First-principles data

formula & space group & case & method & remark & substitutional energy [eV] \\
\hline
HfPdCuIn & F-43m & Ni substituting for Pd, 1 in 8 & MACE-MPA-0 (machine-learned potential) & - & 0.60 \\
Hf2CoAl8 intermetallic & Cmmm & Sn_Al center (site 1 of 3), 1-in-24 replacement & MACE-MPA-0 (machine-learned potential) & - & 0.87 \\
magnesium aluminum selenide (Mg2Al2Se5) & P-3m1 & Sn_Al center, 1-in-8 replacement & DFT-LDA & doubtful: it includes the strain energy of another functional's geometry & 2.05 \\
La2NiCuGe2 & P-6m2 & Lu substituting for La, 1 in 8 & r²SCAN+SOC & - & 0.36 \\
thortveitite-type scandium digermanate & - & Be_Ge center, 1-in-6 replacement & HSE06 hybrid DFT & - & 3.18 \\
In3NP2 & Imm2 & S_P center, 1-in-10 replacement & r²SCAN+SOC & doubtful: it includes the strain energy of another functional's geometry & -0.48 \\
C2SiV4 & Cmcm & Ge_Si center, 1-in-6 replacement & MACE-MPA-0 (machine-learned potential) & - & 0.45 \\
Ti3Al2 intermetallic & R-3m & vanadium dopant on a Ti site (next to 6 Al and 8 Ti), 1-in-21 replacement & DFT (PBEsol) & - & 0.58 \\
β′-Mg9Si5 & - & Bi_Si center (site 3 of 3), 1-in-10 replacement & SevenNet-l3i5 (machine-learned potential) & - & -0.01 \\
Nb6NiAu intermetallic & Pm-3 & Co_Ni center, 1-in-4 replacement & PET-OMat-S (machine-learned potential) & - & 0.21 \\
Mg4IrPtSn2 intermetallic & P-6m2 & Ni_Ir center, 1-in-4 replacement & r²SCAN+rVV10 & doubtful & 1.05 \\
MgPb3S2Se2 & R3m & Bi_Pb center (next to 6 S), 1-in-12 replacement & HSE06 hybrid DFT & doubtful: it includes the strain energy of another functional's geometry & 1.36 \\
indium aluminum arsenide (In5Al2As7) & I-4m2 & Pb_In center (site 1 of 3), 1-in-10 replacement & PET-OMat-S (machine-learned potential) & - & 0.99 \\
BaCo2P4 & I4/mmm & Fe substituting for Co, 1 in 8 & MACE-MPA-0 (machine-learned potential) & - & -0.04 \\
SSe5Sn2Ta & P3m1 & Pb_Sn center (next to 6 Se), 1-in-8 replacement & r²SCAN+rVV10 & - & 1.12 \\
pyrite-type palladium dinitride & - & Ti_Pd center, 1-in-16 replacement & MACE-MPA-0 (machine-learned potential) & doubtful & -3.11 \\